clean (100) surface of TiN, O atom (bonded to Ti of the surface; one of 3 alike) of reacted O3 (split into 3 × O (on Ti)), adsorbed at an areal density of 0.86/nm² by RPBE ΔSCF on r2SCAN+rVV10 geometries (remark: not checked against measurements; other products may be lower) => change in O 1s binding energy from that of O bonded to O in O$_{3}$ vapour, after adding the surface's pre-adsorption work function -10.23 eV
orthorhombic Hf0.5Zr0.5O2(100) on amorphous SiO2, O atom (bonded to 1 Si at 1.61 Å and 1 Hf at 2.12 Å with an angle of 126°; 0.7 Å into the amorphous SiO2 from the interface) in a stack by r2SCAN ΔSCF on HSE06 geometries (remark: atoms' shifts narrowly missed their lab check; one small model of the interface; the alloy is an ordered stand-in; includes this model's interface dipole) => O 1s core-level shift (CLS) from the average BE inside the orthorhombic Hf$_{0.5}$Zr$_{0.5}$O$_{2}$ layer -0.24 eV
atomistic model 4 of SiO$_{2}$ on the basal planes of 4H-SiC, O atom (bonded to 2 Si at 1.64 to 1.65 Å with an angle of 130°; 2.8 Å from the defect's centre; 0.8 Å into the amorphous SiO2 from the interface at the Si face (0001) of 4H-SiC) at a C dangling bond (backed by three C, a C on a Si site of the top layer) with added OH (charge 0; 0.2 Å into the amorphous SiO2 from the interface at the Si face (0001) of 4H-SiC) in a stack by HSE06 ΔSCF (remark: atoms' shifts narrowly missed their lab check; one small model of the interface) => XPS binding-energy shift of O 1s from the same atom's defect-free value 0.14 eV
In-Zn-O in the amorphous phase (In:Zn at. ratio 1:3), O atom (neighbours Zn at 1.86 Å (which has 4 O), Zn at 1.91 Å (4 O), Zn at 1.98 Å (4 O); 3.08 Å from the defect) at an O vacancy holding one H (charge +1; as H on metal; the missing O was bonded to 1 In and 3 Zn; nearest metals Zn at 1.9 Å, In at 2.1 Å, Zn at 2.3 Å, Zn at 2.8 Å and Zn at 3.2 Å) by HSE06 ΔSCF on r2SCAN geometries (remark: not checked against measurements; a learned potential made the glass; without the cell's charged background, about 0.2 eV higher per unit of positive charge) => ΔE$_{B}$(O 1s) with respect to the pristine-film O average -0.50 eV